Compound, Symmetry, Method, Computed minimum direct energy gap [eV]
KZr2N3, P-3m1, DFT (r2SCAN), 2.59